Simulation summary

When SrNiPdInSi in Pma2 is calculated with LDA, the mean density of states in a window of roughly ±0.4 eV centred on E$_{F}$ is 0.580 states/eV per atom.
When Mn$_{2}$Ru$_{5}$RhGa$_{4}$ in Cm (+1% biaxial strain parallel to (010)) is calculated with PBEsol (remark: not the ground state), the mean density of states in a window of roughly ±0.4 eV centred on E$_{F}$ is 0.622 states/eV per atom, the spin polarisation in the vicinity of the Fermi level is 24.71 %, the largest local spin magnetic moment μ$_{spin}$ is 2.792 μ_B, the E$_{strain}$ is 2.866 meV per atom and the avg. in-plane stress (+ = tension) is 3.501 GPa.
We ran HSE06 on Sc$_{5}$Ge$_{3}$ in P6$_{3}$/mcm (+0.8% uniaxial strain parallel to [1-100]) and found that its mean density of states in a window of roughly ±0.4 eV centred on E$_{F}$ is 0.422 states/eV per atom, its E$_{strain}$ is 0.793 meV per atom and its σ (uniaxial, tension positive) is 1.575 GPa.
We ran MGGAC on Rb$_{2}$MoWCl$_{12}$ in R-3m (+4.5% biaxial strain parallel to (0001)) (remark: doubtful: the average over energy may be far from the value at the Fermi level itself, and can even change the other way) and found that its mean density of states in a window of roughly ±0.4 eV centred on E$_{F}$ is 0.434 states/eV per atom.
When AuPbAs in P2$_{1}$3 is calculated with HSE06, the mean density of states in a window of roughly ±0.4 eV centred on E$_{F}$ is 0.380 states/eV per atom, the Voigt–Reuss–Hill shear modulus is 13.38 GPa, the Hill-averaged Young's modulus is 37.74 GPa, the C$_{11}$ is 106.7 GPa, the C$_{12}$ is 51.81 GPa and the C$_{44}$ is 7.90 GPa.
When Fr9Bi2Sb in Immm (-1.5% biaxial strain in the (010) plane) is calculated with PBEsol, the mean density of states in a window of roughly ±0.4 eV centred on E$_{F}$ is 0.552 states/eV per atom, the E$_{strain}$ is 0.454 meV per atom and the avg. in-plane stress (+ = tension) is -0.096 GPa.
We ran r2SCAN on MgIn$_{5}$O$_{8}$ in F-43m and found that its mean density of states in a window of roughly ±0.4 eV centred on E$_{F}$ is 0.077 states/eV per atom.
We ran MS0 on CdCu$_{2}$O$_{3}$ in Pmmn and found that its mean density of states in a window of roughly ±0.4 eV centred on E$_{F}$ is 0.276 states/eV per atom.
When Sc$_{5}$Hf$_{3}$C$_{8}$ in R-3m is calculated with r2SCAN, the mean density of states in a window of roughly ±0.4 eV centred on E$_{F}$ is 0.515 states/eV per atom.
When Ta$_{3}$NbAl$_{12}$ in Im-3m is calculated with rev-vdW-DF2, the mean density of states in a window of roughly ±0.4 eV centred on E$_{F}$ is 0.559 states/eV per atom.
We ran BEEF-vdW on MgPd4Zn2Ga in Cmmm (at 16 GPa) and found that its mean density of states in a window of roughly ±0.4 eV centred on E$_{F}$ is 0.290 states/eV per atom.
When Hf3Ta2SbN6 in P3m1 (on the lattice of Hf3Ta2WN6) is calculated with SOGGA, the mean density of states in a window of roughly ±0.4 eV centred on E$_{F}$ is 0.267 states/eV per atom.
We ran LDA on VOCl$_{2}$ (vanadium oxydichloride) in C2/m (cell parameters taken from NbOCl$_{2}$) and found that its mean density of states in a window of roughly ±0.4 eV centred on E$_{F}$ is 0.446 states/eV per atom, its spin polarisation in the vicinity of the Fermi level is 84.43 % and its largest local spin magnetic moment μ$_{spin}$ is 1.054 μ_B.
We ran rev-vdW-DF2 on ZrTiWTe$_{6}$ in P-31m and found that its mean density of states in a window of roughly ±0.4 eV centred on E$_{F}$ is 0.549 states/eV per atom and its relative energy vs. P312 ordering is 1.695 meV per atom.
We ran v2-sregTM on mu-Ta$_{7}$Co$_{6}$ and found that its mean density of states in a window of roughly ±0.4 eV centred on E$_{F}$ is 1.001 states/eV per atom.
We ran HSE06 on Y$_{2}$Co$_{6}$Al$_{3}$B in P-6m2 and found that its mean density of states in a window of roughly ±0.4 eV centred on E$_{F}$ is 0.305 states/eV per atom, its spin polarisation in the vicinity of the Fermi level is 46.02 % and its largest local spin magnetic moment μ$_{spin}$ is 1.796 μ_B.